Calculated properties

Crystal & Symmetry & System & Functional & Remark & Result \\
\hline
Ti2TaMo2 & R-3m & (0001) surface, 4.6 Å film & HSE06 & - & work function 3.6 eV \\
L12 TiPt₃ & Pm3̄m, no. 221 & Be_Pt defect, 1 in 24 & PET-MAD-S 1.6 (machine-learned potential) & - & substitution energy 0.7 eV \\
In₃Ga₂AsSb₄(010) surface & Cm, no. 8 & 6.7 Å film & HSE06 & doubtful: it includes the strain energy of another functional's geometry & surface energy 0.5 J/m² \\
gold gallium sulfide AuGaS₂ & R3̄m, no. 166 & (112̄0) slab, 3.6 Å film & GGA-PBEsol & - & surface energy 0.1 J/m² \\
PbSnSTe(010) surface & Cm, no. 8 & 6.4 Å film & r²SCAN & - & ionization energy 4.7 eV \\
cadmium zinc telluride Cd₄ZnTe₅ & Cm, no. 8 & (010) slab, 6.8 Å film & HSE06 & - & surface energy 0.3 J/m² \\
ScTi₃In₃ intermetallic & P6₃/m, no. 176 & (0001) slab, 11.7 Å film & GGA-PBEsol & - & density of states within about 0.2 eV of the Fermi level 1.228 states/eV per atom \\
nickel nitride Ni₈N & Fm3̄m, no. 225 & (111) slab, 4.1 Å film & GGA-PBEsol & - & surface energy 2.3 J/m² \\
titanium vanadium oxide Ti₂VO₆ & C222, no. 21 & Cr_V defect, 1 in 4 & r²SCAN & - & substitution energy 1.7 eV \\
CuRhSiS₄ & Imma, no. 74 & Pt_Rh defect, 1 in 4 & BLYP & doubtful: it includes the strain energy of another functional's geometry & substitution energy 1.3 eV \\
Ba₅Ga₂Al₃Sn intermetallic & P6̄m2, no. 187 & - & GGA-PBEsol & doubtful & density of states within about 0.4 eV of the Fermi level 0.443 states/eV per atom \\
vanadium nickel silicide VNi₂Si₃ & R3m, no. 160 & - & HSE06 & - & density of states within about 0.4 eV of the Fermi level 0.325 states/eV per atom \\